Simulation summary

formula, space group, case, theory, remark, result
La3Ir, Pnma, "(100) surface, 11.0 Å film", r2SCAN, -, density of states within about 0.2 eV of the Fermi level 1.230 states/eV per atom
orthorhombic LaIrIn₂ intermetallic, "Cmcm, #63", "(001)-oriented surface, film thickness 16.3 Å", r2SCAN-L, -, density of states within about 0.2 eV of the Fermi level 0.581 states/eV per atom
tetragonal Mg₄Au₃Ga intermetallic, "P4/mmm, #123", "(110)-oriented surface, film thickness 11.6 Å", r2SCAN, -, density of states within about 0.2 eV of the Fermi level 0.325 states/eV per atom
SrCuSn2, Cmcm, "(001) surface, 9.0 Å film", PBEsol, -, density of states within about 0.2 eV of the Fermi level 0.493 states/eV per atom
tetragonal CoNiCu intermetallic, "P4/nmm, #129", "(100)-oriented surface, film thickness 3.7 Å", LDA, -, density of states within about 0.2 eV of the Fermi level 1.020 states/eV per atom; spin polarisation near the Fermi level -68.06 %; largest spin moment on one atom 1.863 μB
FePt4Zn, P4/mmm, "(110) surface, 7.7 Å film", r2SCAN, -, density of states within about 0.2 eV of the Fermi level 0.610 states/eV per atom; spin polarisation near the Fermi level -17.29 %; largest spin moment on one atom 3.438 μB
orthorhombic CaTi₂N₃ (calcium titanium nitride), "Immm, #71", -, PBEsol, -, density of states within about 0.2 eV of the Fermi level 0.366 states/eV per atom
tetragonal Ca₂FeO₃Br, "P4/nmm, #129", "free-standing 2D crystal, 1-layer", BEEF-vdW, not the ground state, density of states within about 0.2 eV of the Fermi level 0.355 states/eV per atom; spin polarisation near the Fermi level -74.41 %; largest spin moment on one atom 3.514 μB
CoPt2Cu2, R-3m, -, r2SCAN, -, density of states within about 0.2 eV of the Fermi level 0.675 states/eV per atom; spin polarisation near the Fermi level -48.25 %; shear modulus (Hill average) 82.28 GPa; Young's modulus (Hill average) 217.7 GPa; elastic constant C11 361.1 GPa; elastic constant C12 143.3 GPa
tetragonal TiW₄ intermetallic, "I4/m, #87", "(110)-oriented surface, film thickness 10.0 Å", LDA, -, density of states within about 0.2 eV of the Fermi level 0.915 states/eV per atom
tetragonal V₅Ga₃ intermetallic, "I-4m2, #119", "(100)-oriented surface, film thickness 3.6 Å", r2SCAN+SOC, -, density of states within about 0.2 eV of the Fermi level 0.775 states/eV per atom
tetragonal LaScRhSi₂ (lanthanum scandium rhodium silicide), "I-4m2, #119", -, TASK, -, density of states within about 0.2 eV of the Fermi level 0.464 states/eV per atom